First-principles data

According to PBE+D3, ordered Ge0.5Si0.5O2 in #1 (ordered C2 structure with 75% unlike-atom pairs) (remark: doubtful: it includes the strain energy of another functional's geometry) has an energy relative to the P21 order of -1.295 meV/atom.

At the GGA-PBEsol level, GeSiN2O in #9 (ordered Cc structure with 71% unlike-atom pairs) shows an energy relative to the P21 order of -1.196 meV/atom.